DFT results

HfPt2 (space group I4/mmm); r²SCAN; volume: 17.2 Å³ per atom
CrCu3As2 (space group P-4m2); r²SCAN; density of states within about 0.2 eV of the Fermi level: 0.455 states/eV per atom; spin polarisation near the Fermi level: 51.01 %; largest spin moment on one atom: 2.742 μB
CsBaAs (space group P4/nmm); PET-OMat-S+D3(BJ) (machine-learned potential); volume: 45.5 Å³ per atom
FeCoNi2 (space group P4/mmm), +2% biaxial strain in the (001) plane; r²SCAN; strain normal to the (001) plane: -1.963 %
K2CdSiSe4 (space group I-42m); HSEsol; calculated smallest direct gap: 2.415 eV; hole mass (harmonic mean over directions): 1.144 m_e
AgIn2S3I (space group Cm); HSE; lowest optical phonon at the zone centre (negative if imaginary): 23.13 cm⁻¹
ordered BiSeI0.5Br0.5 (space group Pm), +2.4% [001] uniaxial strain, lateral dimensions fixed; LDA (remark: without LO-TO splitting); highest zone-center phonon: 177 cm⁻¹
ZrTaNiSi3 (space group Amm2); HSE; volume: 15.4 Å³ per atom